Calculated properties

Calculations on an intermediate of the gas-phase oxidative addition Pt(CH3)2 + N2H4 → Pt(CH3)2(NH2)2 (singlet, with both the old and the new bonds) with r²SCAN-D4//ωB97X-D3(BJ) (remark: not checked against measurements) yield an enthalpy relative to the separated reactants at 298 K of -74.3 kJ mol⁻¹.
With ωB97M-V//ωB97X-D3(BJ), we obtain for the pre-reactive complex in the gas-phase reaction of MoOCl4 with SiF(OH)(OSiH3)2 to form MoO(OSiF(OSiH3)2)Cl3 and HCl (singlet; second reactant: a molecular model of a silanol beside a fluoride; surface modeled: silica) (remark: not checked against measurements) an enthalpy relative to the separated reactants at 298 K of -66.6 kJ mol⁻¹.
With PBE0-D3(BJ)//ωB97X-D3(BJ), we obtain for the product complex of the gas-phase reaction Si(CH3)3(NHSi(CH3)3) + HOSiH2OSiH2OH → Si(CH3)3(OSiH2OSiH2OH) + Si(CH3)3(NH2) (singlet; second reactant: a molecular model of a pair of neighbouring silanols; surface modeled: silica) (remark: not checked against measurements) an enthalpy relative to the separated reactants at 298 K of -107.4 kJ mol⁻¹.
Calculations on the pre-reaction complex of the gas-phase insertion SiH2I2 + SiH2 → SiH2ISiH2I (total electron spin 0) with PW6B95-D3(BJ)//ωB97X-D3(BJ) (remark: not checked against measurements) yield an enthalpy relative to the separated reactants at 298 K of -92.6 kJ mol⁻¹.
Calculations on the post-reaction complex of the ligand exchange NbI5 + AlH3 → NbHI4 + AlH2I in the gas phase (total electron spin 0) with ωB97M-V//ωB97X-D3(BJ) (remark: not checked against measurements) yield an enthalpy relative to the separated reactants at 298 K of -194.8 kJ mol⁻¹.
With r²SCAN-D4//ωB97X-D3(BJ), we obtain for the reactant complex of the gas-phase reaction Hf(CH3O)3Cp + cyclo[OSiH2OSiH2OSiH2] → Hf(OSiH2OSiH2OSiH2OCH3)(CH3O)2Cp (singlet; second reactant: a molecular model of a siloxane ring of three Si; surface modeled: silica) (remark: not checked against measurements) an enthalpy relative to the separated reactants at 298 K of -53.3 kJ mol⁻¹.
With ωB97M-V//ωB97X-D3(BJ), we obtain for the reactant complex (RC) for Si(CH3)3(OCH3) + HOSiH2OSiH2OH → Si(CH3)3(OSiH2OSiH2OH) + CH3OH in the gas phase (singlet; second reactant: a molecular model of a pair of neighbouring silanols; surface modeled: silica) (remark: not checked against measurements) an enthalpy relative to the separated reactants at 298 K of -47.2 kJ mol⁻¹.
With PW6B95-D3(BJ)//ωB97X-D3(BJ), we obtain for the product complex of the gas-phase ligand exchange PtCl2(CO)2 + AlH3 → PtHCl(CO)2 + AlH2Cl (singlet) (remark: not checked against measurements) an enthalpy relative to the separated reactants at 298 K of -175.6 kJ mol⁻¹.
Calculations on an intermediate of the gas-phase reaction RuCp2 + SiF(OSiH3)3 → RuCpF + Si(OSiH3)3(cyclo[CHCHCHCHCH]) (singlet, with both the old and the new bonds; second reactant: a molecular model of a fluoride; surface modeled: silica) with PBE0-D3(BJ)//ωB97X-D3(BJ) (remark: not checked against measurements) yield an enthalpy relative to the separated reactants at 298 K of 224.8 kJ mol⁻¹.
With r²SCAN-D4//ωB97X-D3(BJ), we obtain for the product complex of the gas-phase ligand exchange Ir(acac)(CO)2 + Zn(C2H5)2 → Ir(C2H5)(CO)2 + Zn(C2H5)(acac) (singlet; acac: acetylacetonate) (remark: not checked against measurements) an enthalpy relative to the separated reactants at 298 K of -48.2 kJ mol⁻¹.
Calculations on the pre-reaction complex of the gas-phase insertion WCl5 + SiH2 → W(SiH2Cl)Cl4 (doublet state) with ωB97M-V//ωB97X-D3(BJ) (remark: not checked against measurements; strong spin-orbit coupling is left out) yield an enthalpy relative to the separated reactants at 298 K of -118.9 kJ mol⁻¹.
With PW6B95-D3(BJ)//ωB97X-D3(BJ), we obtain for the product complex of the gas-phase ligand exchange NbCl5 + Al(CH3)3 → Nb(CH3)Cl4 + Al(CH3)2Cl (singlet) (remark: not checked against measurements) an enthalpy relative to the separated reactants at 298 K of -124.7 kJ mol⁻¹.